GGA-PBEsol gives La2AlGe (Amm2, #38) an energy of formation of -0.65 eV/atom.